Calculations on near-interfacial V_O in an amorphous Al2O3/SiO2 bilayer, both layers amorphous (2.6 Å into the amorphous Al2O3 from interface 1) with r²SCAN (remark: one site in one model; a metastable level in HSE06; includes a wider rearrangement of the stack; a lower structure may be missing; the same calculation in HSE06 missed its lab check) yield a transition level above valence band of amorphous Al2O3 (+2/+1) of 3.33 eV.